Calculations on an extra Ru atom in amorphous TiO2 (charge 0, mean over cells) with DFT (r2SCAN) (remark: not checked against measurements; a learned potential made the glass; a saddle is unconfirmed) yield a diffusion barrier for 10 Å of travel starting at the global-minimum site of 2.13 eV.
Calculations on an extra Cs atom in amorphous Si3N4 (charge +1, mean over cells) with DFT (r2SCAN) (remark: not checked against measurements; a learned potential made the glass; the guest binds to a flaw of the glass in some cells; a lower path may be missing) yield a diffusion barrier for 10 Å of travel starting at the global-minimum site of 8.06 eV.
With r²SCAN+rVV10 on r²SCAN geometries, we obtain for an extra Ir atom in amorphous HfSiO4 (charge 0, mean over cells) (remark: not checked against measurements; a learned potential made the glass) a diffusion barrier for 10 Å of travel starting at the global-minimum site of 2.26 eV.
With DFT (r2SCAN), we obtain for Mo_i in amorphous Si2N2O (defect charge +1, ensemble average over cells) (remark: not checked against measurements; a learned potential made the glass; the guest binds to a flaw of the glass in some cells; an electronic state is unsure) a diffusion barrier for 10 Å of travel starting at the global-minimum site of 3.33 eV.
With DD-PBE0 on r²SCAN geometries, we obtain for Li_i in amorphous SiO2 (defect charge +1, ensemble average over cells) (remark: the same calculation in r2SCAN missed its lab check; a learned potential made the glass) a diffusion barrier for 10 Å of travel starting at the global-minimum site of 0.62 eV.
Calculations on one extra K atom in amorphous SiC:H containing 42% H (defect charge +1, ensemble average over cells) with r²SCAN+rVV10 on r²SCAN geometries (remark: not checked against measurements; the glass is a bond-switching model) yield a diffusion barrier for 10 Å of travel starting at the global-minimum site of 1.72 eV.
Calculations on an extra iridium atom in fluorosilicate glass (SiOF) with F content of 7% (defect charge 0, ensemble average over cells) with PBEsol on r²SCAN geometries (remark: not checked against measurements; the glass is a bond-switching model) yield a diffusion barrier for 10 Å of travel starting at the global-minimum site of 2.14 eV.
Calculations on interstitial La in a-SiCN:H with 39 at.% H (defect charge +1, ensemble average over cells) with DD-PBE0 on r²SCAN geometries (remark: not checked against measurements; the glass is a bond-switching model; a lower path may be missing) yield a diffusion barrier for 10 Å of travel starting at the global-minimum site of 4.26 eV.
With DD-PBE0 on r²SCAN geometries, we obtain for an added Ni atom in a-SiN:H (H content 20 at.%) (defect charge 0, ensemble average over cells) (remark: not checked against measurements; the glass is a bond-switching model; an electronic state is unsure) a diffusion barrier for 10 Å of travel starting at the global-minimum site of 1.99 eV.
Calculations on amorphous SiOCN with 11% H and one added Mo atom (defect charge +1, ensemble average over cells) with DD-PBE0 on r²SCAN geometries (remark: not checked against measurements; the glass is a bond-switching model; an electronic state is unsure; a lower path may be missing) yield a diffusion barrier for 10 Å of travel starting at the global-minimum site of 2.05 eV.
Calculations on an extra Zn atom in borosilicate glass with four B to 15 Si (defect charge 0, ensemble average over cells) with r²SCAN+rVV10 on r²SCAN geometries (remark: not checked against measurements; the glass is a bond-switching model) yield a diffusion barrier for 10 Å of travel starting at the global-minimum site of 0.96 eV.
With DD-PBE0 on r²SCAN geometries, we obtain for K_i in amorphous MgSiO3 (defect charge +1, ensemble average over cells) (remark: not checked against measurements; a learned potential made the glass; a lower path may be missing) a diffusion barrier for 10 Å of travel starting at the global-minimum site of 2.76 eV.